{"formula": "amorphous HfO2 with 6.7 OH/nm²", "case": "reaction O-H* + GaMe3 → O-GaMe2* + CH4 (GaMe3 = trimethylgallium) at a full inhibitor layer of aniline (bound by aniline + OH* → C6H6N* + H2O; 4.2 per nm²), less one molecule per cell,, simulation cell cross-section 1.19 nm²", "xc": "HSE06-D3(BJ)//r2SCAN+rVV10", "remark": "not checked against measurements; one patch of a glass that a learned potential made", "transition-state energy relative to the separated reactants [eV]": -0.19, "activation energy from the adsorbed state [eV]": 0.57, "transition-state energy difference between the inhibited and uninhibited surfaces (inhibited − uninhibited, each at its best site) [eV]": 0.41, "reaction energy from the separated reactants to the adsorbed products [eV]": -2.06, "net reaction energy with reactants and products at infinite separation [eV]": -1.89}